{"compound": "amorphous InGaZnO₄ (a-InGaZnO₄)", "system": "O atom (bonded to 2 In, 1 Ga and 1 Zn; 3.47 Å from the defect) at an O vacancy holding two H (charge +2; as one H on metal and a hydroxyl; the missing O was bonded to 1 In, 1 Ga and 1 Zn; nearest metals Zn at 1.9 Å, Ga at 2.0 Å, In at 2.5 Å, Ga at 2.7 Å and Ga at 3.1 Å)", "method": "HSE06 on r2SCAN geometries", "remark": "such values missed their lab check; a learned potential made the glass", "¹⁷O NMR quadrupolar coupling parameter C_Q [MHz]": -3.05}